{"compound": "Ta2MoWC3 (tantalum molybdenum tungsten carbide)", "space_group": "R3m, #160", "method": "optB88-vdW", "remark": "doubtful: it includes the strain energy of another functional's geometry", "formation energy [eV/atom]": -0.26}
{"compound": "ScBiO3", "space_group": "Cc", "method": "MACE-MPA-0 (machine-learned potential)", "formation energy [eV/atom]": -2.52}
{"compound": "VTaCSi", "space_group": "P-3m1, #164", "method": "rMS-RPBEl", "density of states within about 0.2 eV of the Fermi energy [states/eV per atom]": 0.427}
{"compound": "AgZn2AlO4 (silver zinc aluminum oxide)", "space_group": "I-42m, #121", "method": "HISS", "effective mass of electrons [m₀]": 0.34}
{"compound": "AuAlSe2 (gold aluminum selenide)", "space_group": "P4_2/m, #84", "method": "r2SCAN+D3(BJ)", "remark": "doubtful: it includes the strain energy of another functional's geometry", "formation energy [eV/atom]": -0.59}
{"compound": "stannite SnCu2BeSe4", "method": "PET-OMat-S (machine-learned potential)", "remark": "without LO-TO splitting", "top zone-centre optical mode [cm^-1]": 472}
{"compound": "Al4S2Te3Se", "space_group": "P1, #1", "method": "PBEsol", "atomic volume [A^3/atom]": 27.3}
{"compound": "BaPdPbSi2", "space_group": "I4mm", "method": "rSCAN", "formation energy [eV/atom]": -0.40}
{"compound": "Ti2CoAl intermetallic", "space_group": "F-43m, #216", "method": "PBEsol", "lowest optical phonon frequency at Γ (imaginary shown as negative) [cm^-1]": 163.8}
{"compound": "CdAg2GeS2Se2", "space_group": "Fmm2, #42", "method": "HSE06", "calculated lowest direct band-gap energy E_dir [eV]": 1.141}
{"compound": "Hg4SSe2Te", "space_group": "I-42m, #121", "method": "Stillinger-Weber (force field)", "elastic stiffness c44 [GPa]": 22.56, "frequency of the highest optical mode at Γ in the computed cell [cm^-1]": 328.6, "Poisson's ratio (Voigt–Reuss–Hill average)": 0.342, "polycrystalline longitudinal sound velocity [km/s]": 3.087, "transverse wave speed cT in a polycrystalline solid [km/s]": 1.512, "θD from the mean sound velocity [K]": 165.3}
{"compound": "Hf2Mn3Ir", "space_group": "R-3m", "method": "AM05", "remark": "not the ground state", "density of states within about 0.2 eV of the Fermi energy [states/eV per atom]": 0.944, "spin polarisation near the Fermi level [%]": 30.92, "maximum site-projected spin moment [μ_B]": 2.058}
{"compound": "Ti2Si3", "space_group": "Fdd2", "method": "rSCAN", "remark": "doubtful: it includes the strain energy of another functional's geometry", "formation energy [eV/atom]": -0.50}
{"compound": "PbSiGe6", "space_group": "I-4, #82", "method": "PBEsol", "polycrystalline longitudinal sound velocity [km/s]": 4.473, "transverse wave speed cT in a polycrystalline solid [km/s]": 2.638, "θD from the mean sound velocity [K]": 300.6}
{"compound": "hafnium triselenide", "space_group": "P2_1/m, #11", "system": "+0.75% axial strain in the [010] direction", "method": "r2SCAN+D3(BJ)", "calculated lowest direct band-gap energy E_dir [eV]": 0.892}
{"compound": "Ti6CuSn2 intermetallic", "space_group": "P-62m, #189", "method": "HSEsol", "calculated energy band gap [eV]": 0.00}